Simulation summary

Formula; Symmetry; Method; Valence-band spin-splitting energy [meV]; Linear spin-splitting coefficient for holes [eV Å]; Conduction-band spin splitting Δc [meV]; Spin-splitting parameter α of the conduction band [eV Å]
C10H7Br2NO2; P-1; r2SCAN+SOC; 0.00; 0.00; 0.00; 0.00
C11H9ClN4OS2; P-1; r2SCAN+SOC; 0.00; 0.00; 0.00; 0.00